Computed values

Within DFT (r2SCAN), Ni9 W1 Zn2 (P4/mmm) is found to have an average Bader charge of W of 0.87 e, an average Bader charge of Ni of -0.16 e and an average Bader charge of Zn of 0.31 e.
As2 Cu1 F8 (C2/m) was studied in r²SCAN+U+rVV10, where its average Bader charge of Cu equals 1.45 e, its average Bader charge of As equals 2.11 e and its average Bader charge of F equals -0.71 e.